Formula & Symmetry & Functional & Result \\
\hline
Li7Ga & P-1 & r²SCAN & crystallographic density D$_{x}$ 1.372 g/cm3; mean nearest-neighbour (NN) spacing 2.755 Å; unit-cell parameter a 5.066 Å; length of lattice vector b 5.070 Å; c lattice constant 5.938 Å; mean distance d$_{avg}$ of the 12 nearest atoms from the Ga site 2.874 Å \\
SnPt3Te8 & C2/m & r2SCAN+D3(BJ) & crystallographic density D$_{x}$ 9.074 g/cm3; mean nearest-neighbour (NN) spacing 2.728 Å; unit-cell parameter a 10.92 Å; length of lattice vector b 8.171 Å; c lattice constant 7.073 Å; cell angle beta (conventional cell) 90.36 degrees \\
LaAu$_{3}$O$_{4}$ & Pm$\bar{3}$n & r²SCAN & crystallographic density D$_{x}$ 11.20 g/cm3; mean nearest-neighbour (NN) spacing 2.245 Å; unit-cell parameter a 6.175 Å; mean distance d$_{avg}$ of the 4 nearest atoms from the Au site 2.183 Å \\
Cs3KRb2Se6 & Imm2 & GGA-PBEsol & crystallographic density D$_{x}$ 3.455 g/cm3; mean nearest-neighbour (NN) spacing 2.934 Å; unit-cell parameter a 7.311 Å; length of lattice vector b 15.51 Å; c lattice constant 9.175 Å; mean first-shell distance at the Se site 2.396 Å \\
Sc$_{10}$Sb$_{3}$P$_{5}$Te$_{2}$ & Amm2 & r²SCAN & crystallographic density D$_{x}$ 4.562 g/cm3; mean nearest-neighbour (NN) spacing 2.657 Å; unit-cell parameter a 5.638 Å; length of lattice vector b 5.639 Å; c lattice constant 28.05 Å; mean distance d$_{avg}$ of the 6 nearest atoms from the P site 2.752 Å \\
MnCoSi & I4mm & GGA-PBEsol & crystallographic density D$_{x}$ 7.383 g/cm3; mean nearest-neighbour (NN) spacing 2.350 Å; unit-cell parameter a 2.633 Å; c lattice constant 9.211 Å; mean distance d$_{avg}$ of the 14 nearest atoms from the Si site 2.554 Å \\
CoNi & Pm$\bar{3}$m & r²SCAN & crystallographic density D$_{x}$ 8.902 g/cm3; mean nearest-neighbour (NN) spacing 2.424 Å; unit-cell parameter a 2.800 Å; shortest interatomic distance involving Ni 2.424 Å \\
YHf$_{4}$Mn$_{5}$ & P4/mmm & r²SCAN & crystallographic density D$_{x}$ 10.10 g/cm3; mean nearest-neighbour (NN) spacing 2.800 Å; unit-cell parameter a 3.211 Å; c lattice constant 17.19 Å; mean first-shell distance at the Mn site 2.938 Å \\
C$_{5}$H$_{9}$Br$_{4}$Hg$_{2}$NO$_{2}$ & P1 & HSE06+D3 & crystallographic density D$_{x}$ 3.983 g/cm3; mean nearest-neighbour (NN) spacing 1.457 Å; unit-cell parameter a 7.518 Å; length of lattice vector b 9.889 Å; c lattice constant 10.81 Å; mean first-shell distance at the Br site 2.633 Å \\
Au$_{12}$Bi$_{3}$Sb & Fmm2 & r²SCAN & crystallographic density D$_{x}$ 15.50 g/cm3; mean nearest-neighbour (NN) spacing 2.865 Å; unit-cell parameter a 9.102 Å; length of lattice vector b 11.77 Å; c lattice constant 12.45 Å; mean distance d$_{avg}$ of the 12 nearest atoms from the Bi site 3.211 Å \\
Ni2AuAl & P4/mmm & GGA-PBEsol & crystallographic density D$_{x}$ 11.20 g/cm3; mean nearest-neighbour (NN) spacing 2.496 Å; unit-cell parameter a 2.911 Å; c lattice constant 5.973 Å; mean distance d$_{avg}$ of the 12 nearest atoms from the Ni site 2.646 Å \\
ordered Cd$_{0.8}$Hg$_{0.2}$Se & I4/mmm & r²SCAN & crystallographic density D$_{x}$ 7.475 g/cm3; mean nearest-neighbour (NN) spacing 2.836 Å; unit-cell parameter a 4.015 Å; c lattice constant 28.81 Å; mean distance d$_{avg}$ of the 6 nearest atoms from the Cd site 2.848 Å \\